Simulation summary

crystal; space group; case; functional; energy difference ΔE with respect to the unstrained lattice [meV per atom]; mean biaxial stress (tension positive) [GPa]
rutile SnO2; P42/mnm; (100) biaxial strain, ε = +0.75%; rigid-ion Morse (force field); 1.347; 2.392
As2Se3; R-3m; biaxially strained by +3.6% in the (0001) plane, cell otherwise fixed; r2SCAN+D3(BJ); 25.07; 4.558